DFT results

| Compound | Symmetry | System | Theory | Remark | Result |
|---|---|---|---|---|---|
| 4H-SiC | P6_3mc | interstitial N atom (N_i), 4H polytype, charge 0, Cs symmetry, local vibrational mode: the 4th highest of 4, in a phonon gap | DFT-r2SCAN | - | normalised kinetic energy distribution (KED) weight of the Si atom contributing less to the mode out of 2 nearby 0.06 |
| β-Si3N4 | - | interstitial N (N_i), charge +1, C1 symmetry, local vibrational mode: the highest of 2, mainly a stretch of N-N | DFT-r2SCAN | the structure may be metastable in r2SCAN | kinetic energy distribution (KED) fraction for the N atom in the defect 0.50; mode kinetic energy fraction on N at 1.25 Å from the defect's N 0.50; polar angle θ of the displacement relative to c (defect N) 77 degrees |
| diamond cubic Si | - | B-Mn pair (B_Si–Mn_i), charge +1, C3v symmetry, local vibrational mode: the only one | DFT-r2SCAN | - | kinetic energy distribution (KED) fraction for the B atom in the defect 0.88; fractional contribution to the mode kinetic energy from a Si neighbour 2.10 Å away from the B of the defect 0.09; displacement angle θ relative to ⟨111⟩ (defect B) 1 degrees |
| alpha-quartz SiO2 | P3221 | C on O's site next to Mg on Si's site, charge +1, C1 symmetry, local vibrational mode: the only one, mainly a stretch of O-C | DFT-r2SCAN | may lie within the host's longitudinal optical band | kinetic energy distribution (KED) fraction for the C atom in the defect 0.43; mode kinetic energy fraction on O at 1.35 Å from the defect's C 0.35; polar angle θ of the displacement relative to c (defect C) 27 degrees |
| monoclinic HfO2 | P21/c | Zr on Hf's site next to interstitial N, charge +2, C1 symmetry, local vibrational mode: the 2nd highest of 2, an asymmetric O-N-O stretch | DFT-r2SCAN | - | kinetic energy distribution (KED) fraction for the N atom in the defect 0.61; mode kinetic energy fraction on O at 1.38 Å from the defect's N 0.19; mode kinetic energy fraction on O at 1.36 Å from the defect's N 0.14 |
| alpha-Al2O3 | R-3c | C-vacancy pair (C_Al–Va_Al), charge -2, C3 symmetry, local vibrational mode: the 2nd highest of 2, mostly of atoms other than the defect's C | DFT-r2SCAN | - | fraction of the mode's kinetic energy on an O atom 1.29 Å from the defect's C (largest fraction among 3 such atoms) 0.33; KE(O)/KE(mode) for O at 1.29 Å from defect C (2nd highest ratio of 3 such atoms) 0.33; fraction of the mode's kinetic energy on an O atom 1.29 Å from the defect's C (3rd largest fraction among 3 such atoms) 0.33 |